Relaxed structures from a DFT study of Sc on Si's site at the threading edge (a-type) dislocation in SiC (P63mc)

They can include metastable forms and reference structures, such as a clean host or a free molecule. Learned potentials proposed many of the starting structures, and made any amorphous part.

The defect in the dipole's cell (C240ScSi239, charge -2, net moment 1 μB), relaxed in r2SCAN:
480
Lattice="13.9724 -16.1839 0.0157 16.7774 16.1839 -0.0009 0 0 10.0766" pbc="T T T"
Si 7.478 -5.974 0.006
Si 22.857 -5.706 0.016
Si 2.99 -3.279 0.007
Si 8.889 -3.323 0.012
Si 11.84 -3.194 0.01
Si 14.88 -3.153 0.009
Si 18.003 -3.072 0.011
Si 24.528 -3.024 0.019
Si 21.253 -2.891 0.015
Si 9.94 -0.518 0.007
Si 12.963 -0.448 0.008
Si 16.023 -0.405 0.013
Si 19.145 -0.291 0.035
Si 4.06 2.102 0.012
Si 7.666 2.102 0.024
Si 10.872 2.245 0.004
Si 9.025 4.918 0.002
Si 21.2 5.181 0.011
Si 19.652 7.712 0.005
Si 18.159 10.336 0.003
Si 16.789 13.044 0.002
Si 13.715 13.091 0.001
Si 4.788 -0.782 0.08
Si 7.093 -0.797 0.11
Si 23.331 -0.259 0.1
C 5.94 -3.482 1.85
C 22.666 2.546 1.843
C 14.866 -13.969 1.896
C 13.515 -11.27 1.894
C 16.642 -11.325 1.906
C 10.465 -11.217 1.881
C 9.009 -8.574 1.883
C 12.047 -8.59 1.891
C 15.117 -8.598 1.899
C 18.227 -8.587 1.905
C 21.33 -8.536 1.911
C 7.475 -6.005 1.878
C 10.495 -5.946 1.889
C 13.518 -5.903 1.896
C 16.592 -5.871 1.901
C 19.715 -5.765 1.907
C 22.845 -5.69 1.916
C 3.003 -3.278 1.889
C 8.884 -3.346 1.889
C 11.831 -3.216 1.898
C 14.854 -3.176 1.9
C 17.949 -3.106 1.906
C 24.557 -3.036 1.907
C 21.174 -2.876 1.907
C 4.656 -0.701 1.927
C 7.256 -0.742 1.944
C 1.83 -0.5 1.875
C 10.017 -0.534 1.887
C 12.962 -0.459 1.893
C 15.973 -0.419 1.9
C 26.568 -0.379 1.888
C 29.597 -0.44 1.895
C 19.005 -0.309 1.908
C 23.601 -0.155 1.937
C 4.133 2.082 1.896
C 7.54 2.064 1.906
C 10.807 2.222 1.896
C 13.916 2.288 1.89
C 16.921 2.337 1.88
C 28.552 2.268 1.883
C 25.582 2.381 1.852
C 19.813 2.495 1.868
C 5.835 4.809 1.893
C 8.994 4.894 1.903
C 12.121 4.981 1.895
C 15.19 5.012 1.889
C 18.191 5.068 1.88
C 21.196 5.127 1.881
C 24.226 5.06 1.876
C 22.723 7.65 1.88
C 10.461 7.699 1.897
C 13.567 7.697 1.891
C 16.618 7.699 1.886
C 19.649 7.681 1.881
C 21.187 10.209 1.876
C 18.164 10.32 1.885
C 12.032 10.407 1.891
C 15.125 10.373 1.888
C 16.798 13.026 1.888
C 13.735 13.071 1.892
Si 13.226 -14.858 2.523
Si 11.94 -12.15 2.52
Si 15.03 -12.189 2.521
Si 10.513 -9.472 2.523
Si 13.568 -9.494 2.524
Si 16.67 -9.51 2.526
Si 19.792 -9.513 2.526
Si 5.938 -6.822 2.524
Si 8.997 -6.848 2.525
Si 12.021 -6.828 2.526
Si 15.076 -6.8 2.527
Si 18.186 -6.744 2.53
Si 21.301 -6.663 2.533
Si 4.43 -4.26 2.517
Si 7.44 -4.292 2.519
Si 10.401 -4.197 2.525
Si 13.386 -4.119 2.528
Si 16.459 -4.067 2.53
Si 26.081 -3.972 2.544
Si 19.625 -3.911 2.543
Si 22.858 -3.791 2.546
Si 5.952 -1.788 2.513
Si 8.703 -1.596 2.526
Si 3.173 -1.519 2.532
Si 11.558 -1.43 2.524
Si 14.546 -1.386 2.528
Si 17.607 -1.325 2.542
Si 27.995 -1.331 2.535
Si 5.767 0.935 2.464
Si 2.386 1.245 2.502
Si 9.318 1.199 2.507
Si 12.47 1.32 2.519
Si 15.517 1.361 2.525
Si 26.959 1.383 2.519
Si 18.486 1.455 2.528
Si 24.043 1.561 2.519
Si 4.227 3.901 2.499
Si 7.441 3.898 2.501
Si 10.614 4.027 2.513
Si 13.708 4.08 2.519
Si 16.743 4.112 2.52
Si 25.693 4.115 2.519
Si 19.724 4.22 2.53
Si 22.694 4.245 2.529
Si 8.931 6.737 2.516
Si 12.034 6.793 2.519
Si 15.11 6.792 2.52
Si 18.14 6.808 2.522
Si 21.182 6.835 2.526
Si 24.245 6.78 2.523
Si 19.652 9.402 2.523
Si 10.443 9.546 2.519
Si 13.566 9.493 2.52
Si 16.627 9.458 2.521
Si 18.244 12.069 2.522
Si 15.226 12.151 2.521
Si 17.051 14.803 2.516
Si 24.918 -1.249 2.558
Si 20.719 -1.043 2.621
Si 21.282 1.638 2.602
C 5.941 -1.873 4.33
C 13.28 -14.863 4.422
C 11.963 -12.156 4.416
C 15.047 -12.194 4.421
C 10.524 -9.467 4.413
C 13.573 -9.5 4.42
C 16.668 -9.519 4.428
C 19.791 -9.528 4.436
C 8.999 -6.851 4.407
C 5.935 -6.824 4.404
C 12.017 -6.836 4.416
C 15.064 -6.811 4.426
C 18.17 -6.773 4.436
C 21.296 -6.683 4.44
C 4.425 -4.285 4.39
C 7.441 -4.319 4.394
C 10.394 -4.22 4.407
C 13.359 -4.135 4.421
C 16.427 -4.082 4.433
C 26.108 -4.001 4.443
C 8.726 -1.669 4.406
C 3.214 -1.54 4.407
C 11.516 -1.456 4.419
C 14.495 -1.407 4.423
C 17.562 -1.335 4.43
C 24.99 -1.294 4.391
C 28.042 -1.337 4.428
C 20.669 -1.215 4.436
C 5.698 1.03 4.415
C 2.425 1.249 4.415
C 9.285 1.191 4.424
C 12.415 1.308 4.422
C 15.462 1.345 4.421
C 18.449 1.421 4.413
C 27.012 1.373 4.411
C 24.095 1.642 4.354
C 21.301 1.655 4.398
C 4.229 3.909 4.41
C 7.429 3.872 4.416
C 10.597 4.013 4.417
C 13.682 4.065 4.418
C 16.721 4.092 4.416
C 25.722 4.135 4.412
C 19.704 4.221 4.407
C 22.704 4.297 4.403
C 8.922 6.717 4.42
C 12.024 6.78 4.419
C 15.101 6.778 4.416
C 18.128 6.804 4.408
C 21.173 6.845 4.403
C 24.252 6.798 4.406
C 19.647 9.397 4.402
C 10.439 9.532 4.424
C 13.574 9.478 4.418
C 16.631 9.452 4.41
C 15.253 12.14 4.414
C 18.263 12.061 4.403
C 17.102 14.787 4.412
C 19.585 -3.981 4.451
C 22.841 -3.793 4.45
Sc 22.971 -0.226 4.692
Si 14.885 -13.978 5.045
Si 13.52 -11.283 5.041
Si 16.64 -11.332 5.039
Si 10.473 -11.225 5.042
Si 9.011 -8.581 5.043
Si 12.046 -8.599 5.043
Si 15.111 -8.608 5.044
Si 18.219 -8.601 5.047
Si 21.329 -8.543 5.048
Si 7.471 -6.024 5.043
Si 10.488 -5.963 5.045
Si 13.505 -5.914 5.045
Si 16.578 -5.88 5.049
Si 22.846 -5.685 5.049
Si 5.935 -3.524 5.049
Si 8.873 -3.401 5.05
Si 3.025 -3.293 5.036
Si 11.803 -3.233 5.045
Si 14.822 -3.187 5.046
Si 4.767 -0.722 5.004
Si 12.907 -0.475 5.049
Si 29.635 -0.451 5.05
Si 15.934 -0.437 5.044
Si 26.532 -0.405 5.027
Si 19.05 -0.343 5.026
Si 7.529 2.025 5.039
Si 4.124 2.095 5.022
Si 10.781 2.214 5.04
Si 28.566 2.247 5.04
Si 13.888 2.269 5.044
Si 16.912 2.305 5.047
Si 25.579 2.358 5.033
Si 19.837 2.456 5.031
Si 22.706 2.552 5.025
Si 5.83 4.801 5.03
Si 8.984 4.873 5.029
Si 12.11 4.968 5.036
Si 15.182 4.993 5.04
Si 18.186 5.053 5.041
Si 21.194 5.116 5.035
Si 24.239 5.062 5.04
Si 22.719 7.64 5.04
Si 10.456 7.691 5.034
Si 13.566 7.689 5.038
Si 16.617 7.69 5.039
Si 19.646 7.672 5.04
Si 21.183 10.194 5.041
Si 18.17 10.314 5.038
Si 12.04 10.403 5.04
Si 15.133 10.37 5.038
Si 16.825 13.021 5.036
Si 13.759 13.078 5.031
Si 19.696 -5.793 5.051
Si 17.923 -3.11 5.05
Si 24.598 -2.981 5.054
Si 21.104 -2.922 5.061
Si 7.23 -0.981 5.087
Si 9.954 -0.552 5.066
Si 1.898 -0.511 5.056
C 14.876 -13.969 6.939
C 13.516 -11.268 6.931
C 16.636 -11.317 6.935
C 10.461 -11.227 6.927
C 9.013 -8.562 6.923
C 12.045 -8.586 6.93
C 15.115 -8.594 6.937
C 18.229 -8.594 6.946
C 21.332 -8.548 6.948
C 7.478 -5.992 6.918
C 10.488 -5.934 6.926
C 13.511 -5.897 6.935
C 16.594 -5.867 6.945
C 22.854 -5.71 6.95
C 5.94 -3.499 6.91
C 3.024 -3.285 6.906
C 8.856 -3.339 6.916
C 11.801 -3.212 6.929
C 14.84 -3.174 6.937
C 17.964 -3.097 6.949
C 5.117 -0.789 6.877
C 6.758 -0.806 6.892
C 2.026 -0.513 6.938
C 9.802 -0.54 6.944
C 12.871 -0.466 6.937
C 15.914 -0.429 6.934
C 26.588 -0.406 6.926
C 29.67 -0.447 6.938
C 18.941 -0.344 6.914
C 23.523 -0.339 6.934
C 4.119 2.107 6.925
C 7.601 2.092 6.936
C 10.816 2.232 6.936
C 13.902 2.284 6.935
C 16.906 2.326 6.934
C 25.548 2.325 6.924
C 28.56 2.257 6.928
C 19.782 2.549 6.901
C 22.667 2.57 6.903
C 5.841 4.792 6.932
C 9.008 4.904 6.925
C 12.125 4.986 6.929
C 15.186 5.014 6.929
C 18.178 5.092 6.922
C 24.23 5.079 6.919
C 21.194 5.172 6.905
C 10.466 7.695 6.931
C 13.569 7.702 6.93
C 16.616 7.713 6.924
C 19.645 7.703 6.917
C 22.725 7.675 6.917
C 21.186 10.22 6.915
C 18.17 10.332 6.918
C 12.037 10.405 6.935
C 15.133 10.383 6.927
C 16.829 13.032 6.921
C 13.757 13.074 6.925
C 19.724 -5.769 6.954
C 24.569 -3.045 6.957
C 21.227 -2.882 6.968
Si 4.562 -2.498 7.547
Si 25.115 0.533 7.528
Si 16.528 -13.118 7.567
Si 13.364 -13.048 7.562
Si 12.003 -10.36 7.563
Si 15.089 -10.396 7.563
Si 18.233 -10.441 7.567
Si 8.982 -10.301 7.563
Si 7.49 -7.71 7.563
Si 10.525 -7.692 7.564
Si 13.568 -7.688 7.564
Si 16.657 -7.683 7.566
Si 19.768 -7.62 7.57
Si 22.869 -7.566 7.569
Si 5.946 -5.184 7.565
Si 8.953 -5.087 7.568
Si 11.96 -4.997 7.564
Si 15.012 -4.97 7.566
Si 18.112 -4.903 7.567
Si 21.275 -4.76 7.574
Si 24.467 -4.836 7.568
Si 7.325 -2.539 7.569
Si 10.234 -2.323 7.566
Si 13.247 -2.256 7.564
Si 16.316 -2.213 7.564
Si 26.225 -2.169 7.566
Si 19.475 -2.083 7.573
Si 23.046 -2.029 7.576
Si 3.746 0.336 7.567
Si 8.084 0.337 7.586
Si 0.548 0.444 7.557
Si 11.24 0.453 7.57
Si 14.313 0.5 7.566
Si 17.34 0.549 7.562
Si 28.19 0.487 7.558
Si 20.142 0.857 7.553
Si 22.36 0.859 7.562
Si 5.851 2.924 7.569
Si 9.145 3.096 7.558
Si 12.306 3.191 7.561
Si 15.363 3.231 7.562
Si 27.089 3.184 7.557
Si 24.16 3.34 7.558
Si 18.295 3.352 7.56
Si 21.221 3.468 7.551
Si 7.398 5.777 7.554
Si 10.533 5.872 7.555
Si 13.635 5.912 7.558
Si 16.664 5.955 7.561
Si 19.672 5.981 7.563
Si 22.727 5.955 7.561
Si 21.186 8.505 7.561
Si 12.02 8.609 7.557
Si 15.099 8.61 7.558
Si 18.141 8.585 7.559
Si 19.714 11.153 7.558
Si 13.616 11.297 7.555
Si 16.689 11.262 7.557
Si 18.404 13.898 7.555
Si 15.357 13.965 7.552
C 8.973 -10.291 9.444
C 7.494 -7.691 9.444
C 5.951 -5.152 9.436
C 4.506 -2.484 9.429
C 7.383 -2.499 9.439
C 3.56 0.365 9.434
C 8.278 0.375 9.444
C 25.037 0.58 9.449
C 20.417 0.861 9.45
C 27.067 3.21 9.437
C 18.327 3.364 9.435
C 24.124 3.35 9.426
C 21.213 3.524 9.417
C 16.676 5.965 9.448
C 19.673 6.005 9.441
C 22.73 5.978 9.439
C 21.192 8.521 9.442
C 18.138 8.596 9.447
C 19.703 11.161 9.447
C 18.359 13.91 9.447
C 15.316 13.972 9.45
C 14.433 -15.724 9.457
C 16.506 -13.107 9.47
C 13.339 -13.031 9.456
C 15.085 -10.385 9.464
C 18.237 -10.443 9.473
C 11.997 -10.346 9.453
C 10.53 -7.681 9.452
C 13.574 -7.675 9.461
C 16.664 -7.676 9.467
C 19.769 -7.615 9.475
C 22.871 -7.568 9.477
C 8.971 -5.068 9.452
C 11.978 -4.98 9.459
C 15.031 -4.957 9.464
C 18.125 -4.894 9.47
C 21.278 -4.772 9.482
C 24.453 -4.844 9.472
C 10.284 -2.299 9.456
C 13.295 -2.239 9.461
C 16.361 -2.199 9.467
C 26.183 -2.17 9.471
C 19.522 -2.084 9.48
C 22.969 -2.069 9.51
C 11.343 0.476 9.453
C 14.395 0.52 9.458
C 28.13 0.504 9.451
C 17.455 0.576 9.459
C 22.043 0.874 9.461
C 5.859 2.882 9.466
C 9.176 3.111 9.466
C 12.343 3.208 9.459
C 15.397 3.254 9.451
C 7.4 5.775 9.461
C 10.544 5.88 9.461
C 13.648 5.924 9.455
C 12.02 8.612 9.458
C 15.1 8.617 9.452
C 13.603 11.301 9.454
C 16.676 11.271 9.451
Si 14.823 -13.963 10.083
Si 13.496 -11.262 10.081
Si 16.622 -11.311 10.085
Si 10.439 -11.224 10.077
Si 9.005 -8.562 10.082
Si 12.042 -8.581 10.082
Si 15.115 -8.586 10.083
Si 18.233 -8.584 10.084
Si 21.334 -8.536 10.088
Si 10.498 -5.93 10.084
Si 13.526 -5.885 10.083
Si 16.61 -5.851 10.084
Si 19.733 -5.753 10.086
Si 5.939 -3.438 10.065
Si 1.892 -0.501 10.069
Si 26.487 -0.379 10.086
Si 29.582 -0.435 10.086
Si 13.963 2.298 10.08
Si 16.972 2.346 10.077
Si 25.493 2.335 10.062
Si 28.503 2.265 10.075
Si 19.854 2.535 10.08
Si 22.597 2.55 10.073
Si 5.842 4.792 10.07
Si 12.148 4.999 10.078
Si 15.211 5.027 10.078
Si 18.208 5.092 10.08
Si 24.208 5.064 10.079
Si 10.475 7.706 10.076
Si 13.575 7.714 10.076
Si 16.623 7.716 10.079
Si 22.729 7.679 10.081
Si 21.191 10.238 10.08
Si 12.026 10.423 10.074
Si 15.12 10.393 10.076

The defect in the dipole's cell (C240ScSi239, charge -3), relaxed in r2SCAN:
480
Lattice="13.9724 -16.1839 0.0157 16.7774 16.1839 -0.0009 0 0 10.0766" pbc="T T T"
Si 7.478 -5.979 0.007
Si 10.497 -5.933 0.008
Si 22.857 -5.695 0.015
Si 2.993 -3.281 0.007
Si 8.888 -3.325 0.012
Si 11.837 -3.194 0.01
Si 14.878 -3.15 0.01
Si 18.001 -3.065 0.013
Si 24.532 -3.018 0.024
Si 21.255 -2.875 0.021
Si 9.936 -0.516 0.006
Si 12.956 -0.445 0.007
Si 16.014 -0.401 0.014
Si 26.495 -0.377 0.014
Si 19.125 -0.289 0.042
Si 4.063 2.104 0.011
Si 7.664 2.105 0.023
Si 19.854 2.526 0.018
Si 22.595 2.532 0.011
Si 18.209 5.085 0.006
Si 24.206 5.052 0.008
Si 21.201 5.168 0.016
Si 16.625 7.713 0.003
Si 19.654 7.704 0.007
Si 22.729 7.67 0.007
Si 21.192 10.232 0.004
Si 18.162 10.332 0.004
Si 16.793 13.043 0.002
Si 13.718 13.093 0.003
Si 4.79 -0.783 0.08
Si 7.092 -0.798 0.11
Si 23.341 -0.264 0.148
C 14.874 -13.967 1.896
C 13.519 -11.27 1.894
C 16.646 -11.322 1.905
C 10.466 -11.22 1.883
C 9.007 -8.582 1.885
C 12.047 -8.591 1.891
C 15.117 -8.597 1.899
C 18.228 -8.581 1.904
C 21.33 -8.529 1.909
C 7.475 -6.01 1.88
C 10.493 -5.95 1.89
C 13.516 -5.904 1.897
C 16.589 -5.87 1.9
C 19.716 -5.75 1.906
C 22.846 -5.677 1.915
C 5.941 -3.485 1.85
C 3.007 -3.281 1.889
C 8.882 -3.348 1.889
C 11.826 -3.217 1.898
C 14.846 -3.176 1.9
C 17.938 -3.105 1.906
C 24.573 -3.033 1.907
C 21.173 -2.839 1.905
C 4.659 -0.702 1.927
C 7.255 -0.743 1.944
C 1.839 -0.501 1.874
C 10.01 -0.533 1.886
C 12.946 -0.457 1.892
C 15.941 -0.417 1.898
C 26.606 -0.383 1.887
C 29.617 -0.44 1.895
C 18.931 -0.312 1.897
C 4.138 2.083 1.895
C 7.538 2.065 1.905
C 10.8 2.225 1.895
C 13.906 2.29 1.889
C 16.905 2.341 1.878
C 28.562 2.269 1.883
C 25.588 2.375 1.855
C 19.81 2.484 1.877
C 22.651 2.507 1.854
C 5.836 4.814 1.892
C 8.992 4.899 1.901
C 12.118 4.984 1.894
C 15.187 5.013 1.888
C 24.221 5.043 1.881
C 18.192 5.063 1.883
C 21.197 5.114 1.885
C 22.723 7.642 1.882
C 10.46 7.705 1.896
C 13.568 7.698 1.89
C 16.62 7.696 1.887
C 19.652 7.675 1.883
C 21.19 10.204 1.878
C 18.168 10.316 1.886
C 12.037 10.408 1.891
C 15.13 10.371 1.888
C 16.806 13.024 1.889
C 13.747 13.069 1.894
C 23.628 -0.178 1.975
Si 13.233 -14.858 2.523
Si 11.942 -12.152 2.521
Si 15.034 -12.188 2.52
Si 10.513 -9.477 2.524
Si 13.569 -9.495 2.524
Si 16.672 -9.505 2.525
Si 19.793 -9.505 2.525
Si 8.995 -6.855 2.526
Si 5.939 -6.831 2.525
Si 12.021 -6.83 2.526
Si 15.077 -6.799 2.526
Si 18.19 -6.733 2.528
Si 21.302 -6.647 2.53
Si 4.432 -4.265 2.518
Si 7.439 -4.297 2.519
Si 10.399 -4.201 2.525
Si 13.383 -4.12 2.527
Si 16.457 -4.065 2.53
Si 26.085 -3.968 2.544
Si 19.631 -3.878 2.54
Si 22.857 -3.755 2.543
Si 5.952 -1.791 2.513
Si 8.7 -1.598 2.526
Si 3.178 -1.521 2.533
Si 11.549 -1.43 2.524
Si 14.528 -1.384 2.527
Si 17.575 -1.322 2.538
Si 28.015 -1.331 2.535
Si 5.77 0.934 2.463
Si 2.391 1.245 2.502
Si 9.314 1.2 2.506
Si 12.463 1.322 2.518
Si 15.507 1.362 2.524
Si 26.966 1.378 2.519
Si 18.472 1.454 2.521
Si 24.047 1.532 2.518
Si 4.23 3.904 2.498
Si 7.441 3.902 2.5
Si 10.612 4.031 2.511
Si 13.705 4.082 2.518
Si 16.74 4.111 2.519
Si 25.692 4.104 2.521
Si 19.726 4.198 2.532
Si 22.686 4.206 2.533
Si 8.93 6.745 2.515
Si 12.033 6.797 2.517
Si 15.11 6.792 2.52
Si 18.142 6.8 2.523
Si 21.183 6.819 2.528
Si 24.242 6.763 2.525
Si 19.655 9.395 2.524
Si 13.567 9.494 2.519
Si 16.63 9.454 2.522
Si 10.442 9.557 2.517
Si 15.231 12.149 2.521
Si 18.248 12.065 2.523
Si 17.063 14.801 2.516
Si 24.947 -1.235 2.555
Si 20.696 -0.908 2.593
Si 21.265 1.508 2.582
C 5.942 -1.876 4.33
C 13.288 -14.862 4.423
C 11.968 -12.155 4.417
C 15.051 -12.193 4.421
C 10.526 -9.468 4.414
C 13.574 -9.5 4.42
C 16.67 -9.516 4.427
C 19.792 -9.523 4.434
C 8.999 -6.854 4.408
C 5.936 -6.829 4.406
C 12.017 -6.837 4.417
C 15.064 -6.81 4.426
C 18.169 -6.768 4.435
C 21.297 -6.674 4.438
C 4.427 -4.289 4.391
C 7.441 -4.323 4.395
C 10.393 -4.222 4.408
C 13.356 -4.135 4.421
C 16.422 -4.08 4.432
C 19.58 -3.973 4.448
C 26.115 -4.002 4.444
C 22.842 -3.777 4.448
C 8.725 -1.671 4.406
C 3.219 -1.543 4.407
C 11.511 -1.455 4.419
C 14.486 -1.405 4.423
C 17.549 -1.33 4.43
C 25.022 -1.296 4.391
C 28.058 -1.337 4.429
C 20.66 -1.2 4.426
C 5.701 1.029 4.414
C 2.43 1.249 4.415
C 9.282 1.192 4.423
C 12.409 1.31 4.422
C 15.456 1.347 4.421
C 18.445 1.423 4.411
C 27.021 1.374 4.413
C 21.31 1.636 4.411
C 24.102 1.647 4.356
C 4.232 3.911 4.409
C 7.429 3.875 4.414
C 10.595 4.016 4.416
C 13.68 4.067 4.417
C 16.719 4.093 4.415
C 25.726 4.134 4.414
C 19.705 4.213 4.41
C 22.706 4.291 4.407
C 8.922 6.722 4.418
C 12.023 6.784 4.418
C 15.101 6.779 4.415
C 18.129 6.8 4.41
C 21.174 6.839 4.406
C 24.254 6.792 4.408
C 16.634 9.449 4.411
C 19.649 9.392 4.403
C 10.439 9.539 4.423
C 13.576 9.477 4.418
C 15.258 12.138 4.414
C 18.267 12.058 4.403
C 17.112 14.786 4.413
Sc 22.967 -0.229 4.642
Si 14.889 -13.978 5.044
Si 13.521 -11.283 5.041
Si 16.642 -11.33 5.038
Si 10.474 -11.228 5.043
Si 9.01 -8.586 5.044
Si 12.046 -8.601 5.044
Si 15.112 -8.606 5.043
Si 18.219 -8.594 5.045
Si 21.33 -8.533 5.046
Si 7.471 -6.029 5.044
Si 10.487 -5.966 5.045
Si 13.504 -5.914 5.045
Si 16.578 -5.875 5.048
Si 19.696 -5.781 5.047
Si 22.847 -5.667 5.045
Si 5.936 -3.527 5.049
Si 8.872 -3.403 5.05
Si 3.027 -3.296 5.037
Si 11.801 -3.233 5.045
Si 14.819 -3.184 5.045
Si 17.92 -3.102 5.047
Si 4.768 -0.723 5.004
Si 12.903 -0.474 5.049
Si 15.93 -0.436 5.043
Si 26.543 -0.406 5.029
Si 19.054 -0.343 5.022
Si 7.528 2.027 5.038
Si 4.127 2.096 5.021
Si 10.779 2.216 5.039
Si 28.569 2.246 5.04
Si 13.886 2.27 5.042
Si 16.914 2.304 5.045
Si 19.852 2.441 5.028
Si 25.581 2.354 5.035
Si 22.702 2.54 5.028
Si 5.831 4.806 5.029
Si 8.984 4.879 5.027
Si 12.109 4.972 5.034
Si 15.183 4.993 5.039
Si 18.19 5.046 5.041
Si 21.195 5.105 5.036
Si 24.237 5.052 5.041
Si 22.72 7.631 5.042
Si 10.456 7.699 5.032
Si 13.567 7.69 5.037
Si 16.619 7.687 5.04
Si 19.648 7.665 5.042
Si 21.184 10.189 5.042
Si 18.172 10.31 5.039
Si 12.042 10.407 5.039
Si 15.135 10.369 5.038
Si 16.828 13.019 5.036
Si 13.763 13.08 5.031
Si 24.607 -2.969 5.053
Si 21.094 -2.893 5.051
Si 7.23 -0.981 5.087
Si 9.951 -0.551 5.066
Si 1.903 -0.512 5.056
Si 29.643 -0.451 5.05
C 14.882 -13.968 6.939
C 13.519 -11.267 6.931
C 16.638 -11.315 6.934
C 10.464 -11.228 6.929
C 9.014 -8.565 6.925
C 12.046 -8.586 6.931
C 15.115 -8.593 6.936
C 18.23 -8.589 6.945
C 21.332 -8.541 6.946
C 7.478 -5.996 6.919
C 10.488 -5.936 6.927
C 13.51 -5.897 6.935
C 16.592 -5.864 6.944
C 22.854 -5.702 6.947
C 5.941 -3.502 6.911
C 3.026 -3.288 6.906
C 8.855 -3.34 6.917
C 11.799 -3.212 6.929
C 14.836 -3.171 6.937
C 17.959 -3.093 6.948
C 5.118 -0.79 6.877
C 6.758 -0.807 6.892
C 2.032 -0.513 6.938
C 9.799 -0.539 6.944
C 12.865 -0.464 6.936
C 15.906 -0.426 6.933
C 26.599 -0.405 6.929
C 29.679 -0.446 6.939
C 18.933 -0.341 6.915
C 23.531 -0.34 6.929
C 4.122 2.108 6.924
C 7.6 2.094 6.934
C 10.812 2.234 6.935
C 13.898 2.286 6.933
C 16.903 2.328 6.932
C 25.553 2.324 6.927
C 28.566 2.258 6.929
C 19.782 2.544 6.904
C 22.669 2.562 6.912
C 5.841 4.796 6.931
C 9.007 4.908 6.923
C 12.123 4.989 6.928
C 15.185 5.014 6.928
C 18.179 5.089 6.923
C 24.231 5.073 6.921
C 21.195 5.165 6.908
C 10.466 7.7 6.929
C 13.569 7.703 6.929
C 16.617 7.71 6.924
C 19.647 7.698 6.918
C 22.726 7.669 6.919
C 21.188 10.216 6.916
C 18.172 10.329 6.919
C 12.04 10.407 6.934
C 15.136 10.382 6.927
C 16.833 13.031 6.921
C 13.763 13.075 6.925
C 19.723 -5.762 6.951
C 24.576 -3.042 6.958
C 21.224 -2.872 6.964
Si 4.563 -2.5 7.547
Si 25.116 0.529 7.531
Si 16.531 -13.116 7.567
Si 13.367 -13.048 7.563
Si 12.003 -10.362 7.564
Si 15.09 -10.394 7.563
Si 18.234 -10.435 7.566
Si 8.981 -10.307 7.566
Si 7.49 -7.715 7.564
Si 10.525 -7.695 7.565
Si 13.568 -7.688 7.565
Si 16.657 -7.678 7.565
Si 19.768 -7.61 7.568
Si 22.869 -7.555 7.567
Si 5.947 -5.188 7.565
Si 8.953 -5.09 7.569
Si 11.959 -4.998 7.565
Si 15.011 -4.967 7.565
Si 18.112 -4.896 7.566
Si 24.469 -4.829 7.568
Si 21.274 -4.745 7.571
Si 7.325 -2.54 7.569
Si 10.233 -2.323 7.566
Si 13.245 -2.254 7.564
Si 16.313 -2.209 7.564
Si 26.229 -2.166 7.567
Si 19.472 -2.076 7.573
Si 23.053 -2.018 7.579
Si 3.748 0.336 7.567
Si 8.083 0.338 7.585
Si 0.552 0.445 7.558
Si 11.237 0.455 7.569
Si 14.309 0.502 7.565
Si 28.195 0.487 7.56
Si 17.336 0.551 7.559
Si 22.362 0.846 7.568
Si 20.143 0.851 7.559
Si 5.852 2.928 7.568
Si 9.144 3.099 7.557
Si 12.304 3.194 7.559
Si 15.362 3.231 7.561
Si 27.09 3.181 7.56
Si 18.298 3.346 7.562
Si 24.16 3.332 7.565
Si 21.223 3.457 7.558
Si 7.398 5.785 7.552
Si 10.532 5.877 7.553
Si 13.636 5.913 7.557
Si 22.727 5.946 7.563
Si 16.666 5.951 7.561
Si 19.674 5.973 7.565
Si 21.188 8.499 7.562
Si 12.021 8.613 7.557
Si 15.101 8.609 7.558
Si 18.143 8.581 7.56
Si 19.716 11.149 7.559
Si 13.619 11.299 7.555
Si 16.691 11.261 7.557
Si 18.407 13.897 7.555
Si 15.36 13.966 7.552
C 8.972 -10.296 9.447
C 7.493 -7.695 9.445
C 5.952 -5.155 9.437
C 4.508 -2.485 9.43
C 7.383 -2.5 9.439
C 3.565 0.366 9.434
C 8.274 0.377 9.444
C 27.072 3.209 9.439
C 15.391 3.256 9.449
C 24.123 3.342 9.432
C 18.326 3.36 9.437
C 21.214 3.514 9.423
C 16.676 5.963 9.448
C 19.675 5.999 9.443
C 22.73 5.971 9.442
C 21.194 8.517 9.444
C 18.141 8.592 9.448
C 19.706 11.158 9.448
C 18.363 13.909 9.447
C 14.441 -15.722 9.457
C 16.511 -13.104 9.469
C 13.345 -13.03 9.456
C 15.088 -10.383 9.464
C 18.239 -10.438 9.471
C 11.999 -10.346 9.454
C 10.529 -7.684 9.454
C 13.574 -7.675 9.461
C 16.664 -7.673 9.467
C 19.769 -7.609 9.473
C 22.871 -7.562 9.475
C 8.971 -5.071 9.453
C 11.975 -4.981 9.46
C 15.028 -4.955 9.464
C 18.123 -4.89 9.468
C 21.278 -4.764 9.48
C 24.457 -4.841 9.471
C 10.281 -2.299 9.456
C 13.29 -2.238 9.46
C 16.354 -2.196 9.467
C 26.191 -2.169 9.471
C 19.514 -2.081 9.479
C 22.975 -2.069 9.515
C 11.336 0.478 9.451
C 14.384 0.523 9.456
C 28.142 0.505 9.451
C 17.44 0.581 9.454
C 25.045 0.579 9.452
C 20.413 0.852 9.459
C 22.044 0.857 9.471
C 5.86 2.885 9.465
C 9.173 3.114 9.464
C 12.337 3.211 9.458
C 7.4 5.781 9.46
C 10.543 5.885 9.46
C 13.647 5.925 9.454
C 12.021 8.614 9.457
C 15.102 8.616 9.452
C 13.608 11.301 9.454
C 16.68 11.27 9.452
C 15.322 13.972 9.45
Si 14.828 -13.962 10.083
Si 13.498 -11.262 10.081
Si 16.625 -11.308 10.085
Si 10.44 -11.228 10.079
Si 9.003 -8.569 10.084
Si 12.042 -8.583 10.082
Si 15.116 -8.584 10.082
Si 18.235 -8.577 10.083
Si 21.335 -8.527 10.087
Si 13.525 -5.884 10.084
Si 16.611 -5.846 10.083
Si 19.735 -5.741 10.086
Si 5.94 -3.441 10.065
Si 1.897 -0.501 10.069
Si 29.589 -0.434 10.087
Si 10.868 2.248 10.079
Si 13.959 2.3 10.079
Si 16.968 2.346 10.076
Si 25.494 2.328 10.068
Si 28.507 2.264 10.077
Si 5.843 4.798 10.069
Si 9.024 4.924 10.077
Si 12.146 5.002 10.076
Si 15.21 5.027 10.077
Si 10.474 7.712 10.074
Si 13.574 7.715 10.076
Si 12.027 10.427 10.074
Si 15.122 10.393 10.077
